DFT results

- (11-20) rhombohedral ordered In0.5Al0.5N surface (R3m), 9.9 Å thick: DFT-LDA (remark: doubtful: it includes the strain energy of another functional's geometry) E_surf 1.68 J/m2